Calculations on the initial uptake of RuO4 after the inhibitor trimethoxy(phenyl)silane (100 Pa; a full layer wherever it stays) on TiN(100) (bare) vs. a-Si<sub>3</sub>N<sub>4</sub> (NH<sub>2</sub>: 4.3 nm⁻², NH: 4.3 nm⁻²) (under 10 Pa of precursor) with transition-state theory on optB88-vdW//r2SCAN+rVV10 (no better than guessing on published processes) (remark: r2SCAN+rVV10 missed its lab check on sticking probabilities; first steps on ideal surfaces, not a film's selectivity; one patch of a glass that a learned potential made; the slab has a lower form; this approach missed its lab check on selectivity; uptake on TiN(100) may be too high) yield a log10 of the uptake rate on TiN(100) over that on Si3N4 (150 °C) of 7.9 and a log10 of the uptake rate on TiN(100) over that on Si3N4 (250 °C) of 7.3.